According to PBE0-D3(BJ), the gas-phase reaction BH2OH → BHO + H2 (remark: not checked against measurements) has an enthalpy of reaction at 298 K of 60.9 kJ/mol and a reaction entropy ΔS at T = 298 K and p = 1 bar of 103 J/(mol K).

According to rev-vdW-DF2//PBE0-D3(BJ), the gas-phase reaction cyclo[C(C(CH2)(CH3))CHCHC(CH3)CHCH] → cyclo[C(C(CH2)2)CHCHC(CH3)CHCH] + H has an enthalpy of reaction at 298 K of 362.1 kJ/mol.